{"formula": "cubic Ta₃Nb₄Mo", "sg": "#229", "xc": "r2SCAN meta-GGA", "electronic density of states near the Fermi level (within about 0.4 eV) [states/eV per atom]": 1.229, "enthalpy of mixing ΔH_mix from the Im3̄m end members Ta₃Mo₅ and Ta₃Nb₅ [meV per atom]": 15.84}
{"formula": "monoclinic CaFeOSe", "sg": "#4", "case": "neutral Se vacancy (V_Se), 32-atom cell", "xc": "rev-vdW-DF2+U", "M_tot per cell [Bohr magnetons]": 0.000, "maximum spin magnetic moment on a single atom [Bohr magnetons]": 3.589}